| Formula | Space group | Theory | Result |
|---|---|---|---|
| C18H12N2O4Zn | P-1 | r2SCAN+rVV10 | first-neighbor distance r(H–C) 1.08 Å; first-neighbor distance r(C–O) 1.25 Å; first-neighbor distance r(N–C) 1.34 Å; closest C–C contact distance 1.38 Å; first-neighbor distance r(Zn–O) 2.04 Å |
| In7Sn2Bi3 | P2/m | r2SCAN+rVV10 | closest In–In contact distance 3.12 Å; first-neighbor distance r(In–Sn) 3.14 Å; first-neighbor distance r(In–Bi) 3.19 Å; closest Bi–Bi contact distance 3.22 Å |
| Gd4Zr3O12 | P-1 | DFT-r2SCAN | first-neighbor distance r(Zr–O) 2.07 Å; first-neighbor distance r(Gd–O) 2.22 Å |
| SrLaAuSe3 | Cmcm | r2SCAN+rVV10 | first-neighbor distance r(Au–Se) 2.60 Å; first-neighbor distance r(La–Se) 3.02 Å; first-neighbor distance r(Sr–Se) 3.11 Å |
| NiV4S8 | P63/mmc | DFT-r2SCAN | first-neighbor distance r(V–S) 2.34 Å; first-neighbor distance r(Ni–S) 2.38 Å |
| Cu3GeF8 | C222 | DFT-r2SCAN | first-neighbor distance r(Ge–F) 1.79 Å; first-neighbor distance r(Cu–F) 1.94 Å |
| bustamite-type CaFeSi2O6 | - | r2SCAN+U | first-neighbor distance r(Si–O) 1.59 Å; first-neighbor distance r(Fe–O) 1.97 Å; first-neighbor distance r(Ca–O) 2.29 Å |
| SrBi4Cu3O12 | Im-3 | r2SCAN+U | first-neighbor distance r(Cu–O) 1.98 Å; first-neighbor distance r(Bi–O) 2.22 Å; first-neighbor distance r(Sr–O) 2.88 Å |
| CrGa2 | P4/mmm | DFT-r2SCAN | first-neighbor distance r(Cr–Ga) 2.57 Å |
| SrCuAs | I41md | DFT-r2SCAN | first-neighbor distance r(Cu–As) 2.45 Å; first-neighbor distance r(Sr–Cu) 3.23 Å |
| Ba3Pt8Zn | R3m | DFT-r2SCAN | closest Pt–Pt contact distance 2.70 Å; first-neighbor distance r(Pt–Zn) 2.78 Å; first-neighbor distance r(Ba–Pt) 3.12 Å |
| Mg3VN3 | Cmcm | DFT-r2SCAN | first-neighbor distance r(V–N) 1.78 Å; first-neighbor distance r(Mg–N) 2.16 Å |
| YScIr2 | P4/mmm | DFT-r2SCAN | first-neighbor distance r(Sc–Ir) 2.79 Å; first-neighbor distance r(Y–Ir) 2.96 Å |
| Ba2Pd4SnBi3 | P-4m2 | r2SCAN+rVV10 | first-neighbor distance r(Pd–Bi) 2.76 Å; first-neighbor distance r(Pd–Sn) 2.76 Å; first-neighbor distance r(Ba–Pd) 3.60 Å |
| BiInF4 | I41/amd | DFT-r2SCAN | first-neighbor distance r(Bi–F) 2.41 Å; first-neighbor distance r(In–F) 2.74 Å |
| SrPt3Sb2 | C2/m | DFT-r2SCAN | first-neighbor distance r(Pt–Sb) 2.62 Å; first-neighbor distance r(Sr–Pt) 3.33 Å; first-neighbor distance r(Sr–Sb) 3.39 Å |
| La2Pd4AgGe3 | P-4m2 | DFT-r2SCAN | first-neighbor distance r(Pd–Ge) 2.44 Å; first-neighbor distance r(Pd–Ag) 2.62 Å; first-neighbor distance r(La–Pd) 3.30 Å |
| HfTiCu4 | Cmmm | DFT-r2SCAN | closest Cu–Cu contact distance 2.54 Å; first-neighbor distance r(Ti–Cu) 2.65 Å; first-neighbor distance r(Hf–Cu) 2.68 Å |
| Pd2Ag9Au | P-1 | DFT-r2SCAN | closest Ag–Ag contact distance 2.84 Å; first-neighbor distance r(Pd–Ag) 2.84 Å; first-neighbor distance r(Pd–Au) 2.86 Å |
| Cu2Zn(SO3)2·2H2O | P21/c | DFT-r2SCAN | first-neighbor distance r(H–O) 0.97 Å; first-neighbor distance r(S–O) 1.52 Å; first-neighbor distance r(Zn–O) 2.03 Å; first-neighbor distance r(Cu–S) 2.09 Å |
| Pd3SbP | P21/c | DFT-r2SCAN | first-neighbor distance r(Pd–P) 2.37 Å; first-neighbor distance r(Pd–Sb) 2.71 Å |
| BaNbV2O8 | C2/m | r2SCAN+U | first-neighbor distance r(V–O) 1.66 Å; first-neighbor distance r(Nb–O) 1.97 Å; first-neighbor distance r(Ba–O) 2.76 Å |
| Zr2FePtBi2 | I-42d | DFT-r2SCAN | first-neighbor distance r(Fe–Bi) 2.68 Å; first-neighbor distance r(Zr–Fe) 2.73 Å; first-neighbor distance r(Zr–Pt) 2.77 Å |
| SrSb2 | Pnma | r2SCAN+rVV10 | closest Sb–Sb contact distance 2.90 Å; first-neighbor distance r(Sr–Sb) 3.42 Å |